Computed values

Pd3MnLa2Ge4 in P-4m2 by r2SCAN -> fractional change in magnetic moment per fractional change in volume 0.42, bulk modulus (K) 107 GPa
AlVGe in P3_212 by r2SCAN -> fractional change in magnetic moment per fractional change in volume 5.33, bulk modulus (K) 118 GPa
NiSrAs in P6_3/mmc by r2SCAN -> fractional change in magnetic moment per fractional change in volume 0.68, bulk modulus (K) 72.6 GPa
Cr3NiRh4 in I4/mmm by r2SCAN -> fractional change in magnetic moment per fractional change in volume 1.99, bulk modulus (K) 194 GPa
Ni4Cu3AgO12 in Im-3 by r²SCAN+U -> fractional change in magnetic moment per fractional change in volume 2.67, bulk modulus (K) 171 GPa
FePt5 in P4/mmm by r2SCAN -> fractional change in magnetic moment per fractional change in volume 1.82, bulk modulus (K) 248 GPa
Ga3Rh4Cr in R-3m by r2SCAN -> fractional change in magnetic moment per fractional change in volume 0.73, bulk modulus (K) 205 GPa
LaCa2 in Cmcm by r2SCAN -> fractional change in magnetic moment per fractional change in volume 0.51, bulk modulus (K) 19.8 GPa
Ba3BiZr2O9 in P-3m1 by r2SCAN -> fractional change in magnetic moment per fractional change in volume 0.15, bulk modulus (K) 145 GPa
Pt6MnMg in P4/mmm by r2SCAN -> fractional change in magnetic moment per fractional change in volume 0.46, bulk modulus (K) 215 GPa
Au2Pd3Ti3 in P4/mmm by r2SCAN -> fractional change in magnetic moment per fractional change in volume 2.37, bulk modulus (K) 171 GPa
RhCuSr2O5 in Cmc2_1 by r2SCAN -> fractional change in magnetic moment per fractional change in volume 1.32, bulk modulus (K) 95.4 GPa
PdNi8 in I4/mmm by r2SCAN -> fractional change in magnetic moment per fractional change in volume 0.50, bulk modulus (K) 216 GPa
YbCeSe3 in Cmcm by r²SCAN+rVV10 -> fractional change in magnetic moment per fractional change in volume 0.55, bulk modulus (K) 65.7 GPa
PtRhCrV in I-4m2 by r2SCAN -> fractional change in magnetic moment per fractional change in volume 1.77, bulk modulus (K) 199 GPa
Sc4CuC2 in Cmcm by r2SCAN -> fractional change in magnetic moment per fractional change in volume 0.54, bulk modulus (K) 108 GPa